Calculated properties

formula; space group; system; method; result
Cs2NaAcF6; Fm-3m; element: F; r2SCAN, harmonic; "lowest optical phonon at Γ (negative if imaginary) by r2SCAN -36 cm⁻¹; highest phonon at Γ without the LO shift by r2SCAN 447 cm⁻¹; lowest phonon among the waves that double the cell (negative if imaginary) by r2SCAN -23 cm⁻¹; most imaginary phonon (negative, or 0 if there is none) by r2SCAN -36 cm⁻¹; top of the phonon spectrum by r2SCAN 447 cm⁻¹"
BaMg2Si2O7; Cmcm; -; r2SCAN, harmonic; "lowest optical phonon at Γ (negative if imaginary) by r2SCAN 65 cm⁻¹; highest phonon at Γ without the LO shift by r2SCAN 1030 cm⁻¹; lowest phonon among the waves that double the cell (negative if imaginary) by r2SCAN 37 cm⁻¹; most imaginary phonon (negative, or 0 if there is none) by r2SCAN 0 cm⁻¹; top of the phonon spectrum by r2SCAN 1079 cm⁻¹; mean phonon frequency by r2SCAN 448 cm⁻¹"
Sr17LaCoTi6Ge2O36; I4mm; -; r2SCAN, harmonic; "lowest optical phonon at Γ (negative if imaginary) by r2SCAN 21 cm⁻¹; highest phonon at Γ without the LO shift by r2SCAN 655 cm⁻¹; lowest phonon among the waves that double the cell (negative if imaginary) by r2SCAN 11 cm⁻¹; most imaginary phonon (negative, or 0 if there is none) by r2SCAN 0 cm⁻¹; top of the phonon spectrum by r2SCAN 841 cm⁻¹; mean phonon frequency by r2SCAN 303 cm⁻¹"
Ni2Be; I4/mmm; -; r2SCAN, harmonic; "lowest optical phonon at Γ (negative if imaginary) by r2SCAN 198 cm⁻¹; highest phonon at Γ without the LO shift by r2SCAN 524 cm⁻¹; lowest phonon among the waves that double the cell (negative if imaginary) by r2SCAN 137 cm⁻¹; most imaginary phonon (negative, or 0 if there is none) by r2SCAN 0 cm⁻¹; top of the phonon spectrum by r2SCAN 527 cm⁻¹; mean phonon frequency by r2SCAN 304 cm⁻¹"
ScAlTiO5; Pnma; -; r2SCAN, harmonic; "lowest optical phonon at Γ (negative if imaginary) by r2SCAN 96 cm⁻¹; highest phonon at Γ without the LO shift by r2SCAN 938 cm⁻¹; lowest phonon among the waves that double the cell (negative if imaginary) by r2SCAN 63 cm⁻¹; most imaginary phonon (negative, or 0 if there is none) by r2SCAN 0 cm⁻¹; top of the phonon spectrum by r2SCAN 949 cm⁻¹; mean phonon frequency by r2SCAN 417 cm⁻¹"
Sc2Ti5Ge2N10; P-3m1; -; r2SCAN+rVV10, harmonic; "lowest optical phonon at Γ (negative if imaginary) by r2SCAN 53 cm⁻¹; highest phonon at Γ without the LO shift by r2SCAN 851 cm⁻¹; lowest phonon among the waves that double the cell (negative if imaginary) by r2SCAN 22 cm⁻¹; most imaginary phonon (negative, or 0 if there is none) by r2SCAN 0 cm⁻¹; top of the phonon spectrum by r2SCAN 851 cm⁻¹; mean phonon frequency by r2SCAN 417 cm⁻¹"
OsIr3Al4; Im-3m; -; r2SCAN, harmonic; "lowest optical phonon at Γ (negative if imaginary) by r2SCAN 132 cm⁻¹; highest phonon at Γ without the LO shift by r2SCAN 356 cm⁻¹; lowest phonon among the waves that double the cell (negative if imaginary) by r2SCAN 101 cm⁻¹; most imaginary phonon (negative, or 0 if there is none) by r2SCAN 0 cm⁻¹; top of the phonon spectrum by r2SCAN 454 cm⁻¹; mean phonon frequency by r2SCAN 237 cm⁻¹"
Ba12Hf6Zr5TiO36; Pmmm; -; r2SCAN, harmonic; "lowest optical phonon at Γ (negative if imaginary) by r2SCAN 64 cm⁻¹; highest phonon at Γ without the LO shift by r2SCAN 811 cm⁻¹; lowest phonon among the waves that double the cell (negative if imaginary) by r2SCAN 43 cm⁻¹; most imaginary phonon (negative, or 0 if there is none) by r2SCAN 0 cm⁻¹; top of the phonon spectrum by r2SCAN 814 cm⁻¹; mean phonon frequency by r2SCAN 282 cm⁻¹"